First-principles data

| Compound | Symmetry | Theory | Result |
|---|---|---|---|
| KLiSeO3·2H2O | P1 | r2SCAN meta-GGA | electron effective mass at 18° from the a axis 0.86 mₑ; electron effective mass along an axis tilted 19 degrees from [1−10] 1.4 mₑ; conduction-band effective mass at 6° from the normal to the (001) plane 4.0 mₑ |
| CdZnSn2As4 | I-4 | r2SCAN+rVV10 | mn* parallel to the (001) plane 0.022 mₑ; conduction-band effective mass along c 0.022 mₑ |
| K3MoO4 | Pmn21 | r2SCAN+U | conduction-band effective mass along c 0.73 mₑ; effective electron mass in the a direction 0.79 mₑ; electron effective mass along [010] 0.80 mₑ |
| RbCuAuBr6 | P1 | r2SCAN+rVV10 | electron effective mass along an axis tilted 27 degrees from [111] 7.7 mₑ; electron effective mass along an axis tilted 11 degrees from [1−1−1] 10 mₑ; electron effective mass along an axis tilted 6 degrees from [01−1] 20 mₑ |
| C10H12Br6N4O | Fdd2 | r2SCAN+rVV10 | effective electron mass in the a direction 3.0 mₑ; conduction-band effective mass along c 6.3 mₑ |
| C7H12O6 | P21 | r2SCAN+rVV10 | effective electron mass at 12° to the c direction 6.3 mₑ; electron effective mass along [010] 8.5 mₑ; effective mass of conduction electrons along a direction inclined 12° to the reciprocal lattice vector a* 12 mₑ |
| Rb3Cd2MnBr9 | P-3m1 | r2SCAN+U+rVV10 | mn* parallel to the (001) plane 0.23 mₑ; conduction-band effective mass along c 0.25 mₑ |
| TlPt2S3 | R-3m | r2SCAN+rVV10 | mn* parallel to the (001) plane 0.41 mₑ; conduction-band effective mass along c 0.74 mₑ |
| aragonite calcium carbonate | - | r2SCAN meta-GGA | effective electron mass in the a direction 0.98 mₑ; electron effective mass along [010] 1.1 mₑ; conduction-band effective mass along c 1.2 mₑ |
| LaPrO2Te | I4mm | r2SCAN meta-GGA | mn* parallel to the (001) plane 2.3 mₑ; conduction-band effective mass along c 4.2 mₑ |
| K3La3PaS8 | R-3m | r2SCAN+rVV10 | mn* parallel to the (001) plane 1.3 mₑ; conduction-band effective mass along c 1.2 mₑ |
| strontium orthogermanate | Pnma | r2SCAN meta-GGA | electron effective mass along [010] 0.41 mₑ; conduction-band effective mass along c 0.41 mₑ; effective electron mass in the a direction 0.45 mₑ |
| SrGa4O7 | C2/c | r2SCAN meta-GGA | effective mass of conduction electrons along a direction inclined 30° to the reciprocal lattice vector a* 0.36 mₑ; electron effective mass along [010] 0.38 mₑ; effective electron mass at 30° to the c direction 0.39 mₑ |
| SrYAgTe3 | P21/m | r2SCAN+rVV10 | electron effective mass along [010] 0.28 mₑ; electron effective mass at 3° from the a axis 0.31 mₑ; conduction-band effective mass at 3° from the normal to the (001) plane 3.8 mₑ |
| C8H8Br2 | P21/c | r2SCAN+rVV10 | effective electron mass at 12° to the c direction 0.96 mₑ; electron effective mass along [010] 1.4 mₑ; effective mass of conduction electrons along a direction inclined 12° to the reciprocal lattice vector a* 1.6 mₑ |
| ZnMo2O4 | P1 | r2SCAN+U | electron effective mass along an axis tilted 14 degrees from [1−10] 0.48 mₑ; electron effective mass along an axis tilted 23 degrees from [11−1] 0.49 mₑ; electron effective mass along an axis tilted 6 degrees from [111] 0.52 mₑ |